* Pt3Si (Pnma), (100) surface, 11.0 Å film: r²SCAN+rVV10 density of states within about 0.2 eV of the Fermi energy 0.425 states/eV per atom